First-principles data

crystal; symmetry; system; method; remark; result
gas-phase abstraction Pt(CH3)3Cp + O → Pt(CH2)(CH3)2Cp + OH; -; -; transition-state theory with Eckart tunneling on ωB97M-V//ωB97X-D3(BJ); not checked against measurements; "log10(k∞/k_coll) at 100 °C -3.3; log10(k∞/k_coll) at 200 °C -3.3; log10(k∞/k_coll) at 300 °C -3.2; log10(k∞/k_coll) at 400 °C -3.2"
α-cristobalite SiO2(101) with 4.9 single silanols per nm²; -; "band of the bend of OH bonded to Si (mixed with the Si-O stretch of OH bonded to Si; the lower in wavenumber of 2 such; one mode per cell) at the reacting site after the step O-HfCl3* + H2O2 → O-HfCl2(OOH)* + HCl (earlier: HfCl4 binds at O-H and loses Cl as HCl), 1.6 nm² cell"; r2SCAN+rVV10; "such values missed their lab check in r2SCAN+rVV10; the product may have lower forms"; ω_harm 871 cm-1
amorphous phase of In-Ga-Zn-O with 1:4:1 cation stoichiometry; -; "In atom (bonded to 4 O; 2.88 Å from the defect) at an O vacancy holding two H (charge +2; as one H on metal and a hydroxyl; the missing O was bonded to 3 Ga; nearest metals Ga at 1.5 Å, Zn at 2.9 Å, Ga at 3.0 Å, Ga at 3.0 Å and Ga at 3.0 Å)"; LAK on r2SCAN geometries; "such values missed their lab check, which had only other elements; a learned potential made the glass; includes a lasting rearrangement of the glass"; indium-115 quadrupolar coupling C_Q 222 MHz
4H-silicon carbide; -; O interstitial neighboring Sc incorporated on the Si sublattice, 4H polytype, charge 0, spin 1/2, on the quasi-cubic site of Si, about Cs symmetry, nucleus: C with 4 Si at 1.88 to 1.89 Å, 2.87 Å from the atom with the most spin, mean of 2 alike; PBEsol on HSE06 geometries; -; "¹³C Fermi contact term a 17.6 MHz; ¹³C anisotropic hyperfine parameter b (A∥ = a + 2b) 4.97 MHz; Voronoi spin population of the atom 0.047 electrons"
amorphous phase of In-Ga-Zn-O with 4:1:1 cation stoichiometry; -; "O atom (bonded to 2 In and 2 Zn; 2.97 Å from the defect) at an O vacancy (charge 0; the missing O was bonded to 3 In and 2 Zn; nearest metals In at 1.5 Å, In at 2.3 Å, In at 2.4 Å, Zn at 2.4 Å and Zn at 2.5 Å)"; r2SCAN meta-GGA; "such values missed their lab check; a learned potential made the glass"; "nuclear quadrupole coupling constant C_Q of ¹⁷O -1.55 MHz; ηQ 0.39"
amorphous ternary oxide containing gallium and zinc in a mole ratio of 1 to 2; -; "O atom (neighbours Ga at 1.84 Å (which has 4 O), Zn at 1.89 Å (4 O), Zn at 1.92 Å (4 O); H at 2.26 Å; 2.26 Å from the defect) at interstitial H (charge -1; as H on metal; nearest metals Ga at 1.5 Å, Ga at 2.6 Å, Zn at 2.9 Å, Zn at 3.0 Å and Ga at 3.1 Å)"; r2SCAN ΔSCF; "not checked against measurements; a learned potential made the glass; usually not the lowest form at this charge; includes a lasting rearrangement of the glass; without the cell's charged background, about 0.2 eV higher per unit of positive charge"; O 1s XPS binding energy shift vs. the mean over O atoms in the defect-free film -0.44 eV
amorphous ternary oxide containing indium and zinc in a mole ratio of 1 to 5; -; "Zn atom (with a share of the trapped electrons; neighbours O at 1.94, 1.95 and 2.07 Å; nearest metal Zn at 2.42 Å; 4.34 Å from the defect) at interstitial H (charge -1; as a hydroxyl; nearest metals Zn at 2.4 Å, Zn at 2.4 Å, In at 2.6 Å, Zn at 2.7 Å and In at 2.9 Å)"; r2SCAN meta-GGA; "such values missed their lab check; a learned potential made the glass; it may ionize in a larger cell; metals trap two of the electrons, and in HSE06 such forms are almost never as stable as charge +1"; "nuclear quadrupole coupling constant C_Q of ⁶⁷Zn -22.2 MHz; ηQ 0.37"
wurtzite AlN; P63mc; interstitial N, charge -3, Cs symmetry; PBEsol at r2SCAN's lattice; -; defect bond length d_N-Al (shortest) 1.792 angstrom
amorphous ternary oxide containing indium and zinc in a mole ratio of 1 to 3; -; O atom (bonded to 1 In and 3 Zn at 1.98 to 2.20 Å) (the lower in coupling of 2 such), no defects, quench #7; r2SCAN with semicore states; "such values missed their lab check; a learned potential made the glass"; nuclear quadrupole coupling constant C_Q of ¹⁷O -1.70 MHz
wurtzite Zn0.67Mg0.33O with Zr on 2.08% of the cation sites and compensating vacancies on 2.08% of the cation sites; -; stress-free, one quasi-random Zn30Mg16ZrO48 cell, uniform polarization reversal through the layered hexagonal structure; HSE06 on r2SCAN+rVV10 geometries; not checked against measurements; ferroelectric switching barrier 40.9 meV per formula unit
non-crystalline GeSe; -; reaction Ge-Ge + NH3 → Ge-NH2 + H-Ge of one molecule with one Ge-Ge bond, at one 2.6 Å bond picked as typical, with the attacked Ge bonded to 3 Se and 1 Ge, and the leaving Ge to 2 Se and 1 Ge at angles of 94° and 103° to the bond, with the molecule beside it, before it reacts; r2SCAN+rVV10; "a learned potential made the glass; other bonds change too"; "attacked germanium to leaving germanium distance 2.61 angstrom; distance from the molecule-derived N to the attacked Ge site 3.90 angstrom; distance between the N of the molecule and the transferred H 1.02 angstrom; distance between the leaving-group germanium and the transferring hydrogen 3.06 angstrom"
Al3Ru2; I4/mmm, No. 139; vacancy-assisted Cr migration, occupying the Ru lattice site, associated with a missing Ru atom; r2SCAN meta-GGA; -; "QTAIM (Bader) net atomic charge of Cr at the saddle point 0.04 e; transition-state chromium magnetic moment 3.06 Bohr magnetons; transition-state relaxation volume 6.6 Å³; d_min(Cr-Al) at the TS 2.63 angstrom; d_min(Cr-Ru) at the TS 2.92 angstrom"
Ru (ruthenium); P6_3/mmc, No. 194; solute element W at the (0001)-oriented free surface, W substituting for a surface Ru atom at the foot of the close-packed A step (square microfacet), one per 8.1 Å of step, unreconstructed vicinal (01-19) surface, alternating A and B steps, mean terrace width 10.5 Å; DFT (PBEsol); converged only to about 0.04 eV; work function minus that of the bare surface 0.01 eV
abstraction reaction Sn(CH3)4 + NH2 → Sn(CH2)(CH3)3 + NH3 in the gas phase; -; -; PW6B95-D3(BJ)//ωB97X-D3(BJ); the same calculation in ωB97M-V missed its lab check on activation energies; ΔH‡ (298 K, doublet path, vs. separated reactants) 25.7 kJ/mol
surface reaction CH3OH* → CH3O* + H* over Ir(111) in the presence of 1.9 adsorbed acac groups per nm²; -; 1.61 nm² cell, acac: acetylacetonate; r2SCAN+rVV10//rev-vdW-DF2; "the same calculation in rev-vdW-DF2 missed its lab check on clean surfaces' barriers; the barrier may be too high, as the path starts above the reactants' lowest state; any barrier to entering the layer is left out"; TS energy vs. gas-phase reactant -0.15 eV
gaseous V(NH2); -; name: amidovanadium; G0W0@ωB97X-D3(BJ)//ωB97X-D3(BJ); not checked against measurements; "ionisation energy of occupied level 1, counted from the highest, degenerate levels grouped 6.6 eV; ionisation energy of occupied level 2, counted from the highest, degenerate levels grouped 7.4 eV; ionisation energy of occupied level 3, counted from the highest, degenerate levels grouped 7.7 eV; ionisation energy of occupied level 4, counted from the highest, degenerate levels grouped 9.1 eV; ionisation energy of occupied level 5, counted from the highest, degenerate levels grouped 12.4 eV; ionisation energy of occupied level 6, counted from the highest, degenerate levels grouped 15.4 eV"